According to PBE+D3(BJ), trigonal VWS2Se2 (P3m1) ((0001) biaxial strain, ε = +2%) has a length of lattice vector a of 3.280 Å, a cell length c of 12.14 Å, a ρ$_{calc}$ of 6.709 g/cm³, a ⟨d$_{NN}$⟩ of 2.435 Å, a shortest W nearest-neighbour distance of 2.423 Å and a maximum first-shell bond length around tungsten of 2.544 Å. At the PBE+D3(BJ) level, HgZnSeTe (R3m) shows a wavenumber of the lowest-lying optical phonon at the Brillouin zone centre (negative if imaginary) of 14.62 cm⁻¹. At the HSE06 level, trigonal RuTiZrSr$_3$O$_9$ (P3m1) (uniaxial [0001] strain of -0.8%) shows a magnetic moment of 0.1 μB per atom. According to PBE, monoclinic CdSr$_2$TeO$_6$ (C2/m) has an electron band mass of 0.38 m₀.